formula; space group; functional; result
Zr₂As₃Se; P4mm, tetragonal; r2SCAN meta-GGA; "mean Bader atomic volume of zirconium 13.7 Å^3; mean Bader atomic volume of arsenic 21.7 Å^3; mean Bader atomic volume of selenium 24.6 Å^3"
Fe₅Rh; Cmmm, orthorhombic; r2SCAN meta-GGA; "mean Bader atomic volume of iron 11.5 Å^3; mean Bader atomic volume of rhodium 16.5 Å^3"
SrAuZn₃; I4mm, tetragonal; r2SCAN meta-GGA; "mean Bader atomic volume of strontium 19.0 Å^3; mean Bader atomic volume of gold 28.5 Å^3; mean Bader atomic volume of zinc 18.5 Å^3"
Nb₃NiRu₂; Cmmm, orthorhombic; r2SCAN meta-GGA; "mean Bader atomic volume of niobium 13.7 Å^3; mean Bader atomic volume of nickel 14.0 Å^3; mean Bader atomic volume of ruthenium 18.3 Å^3"